Simulation summary

When tetragonal Zn2SSe (P-4m2, tetragonal) (at 3 gigapascals) is calculated with MACE-MPA-0 (machine-learned potential), the volume is 21 Å³/atom. When tetragonal lead gallium oxide (Pb3Ga2O6) (I4/mmm, tetragonal) is calculated with HSE06 hybrid DFT, the volume is 14 Å³/atom. When tetragonal Y-In-Al compound YIn2Al (P4/mmm, tetragonal) is calculated with optB88-vdW, the volume is 24 Å³/atom. We ran vdW-DF-cx on monoclinic indium aluminum chloride (InAlCl6) (C2, monoclinic) and found that its volume is 25 Å³/atom.